Computed values

crystal	symmetry	theory	field gradient Vzz (Y) [×10²¹ V/m²]	field gradient's asymmetry (Y)	field gradient Vzz (Sc) [×10²¹ V/m²]	field gradient's asymmetry (Sc)	quadrupole coupling size (Sc) [MHz]	highest NQR line (Sc) [MHz]
tetragonal YScAs	I4/mmm	r2SCAN meta-GGA	-3.69	0.00	-2.33	0.57	12.4	2.56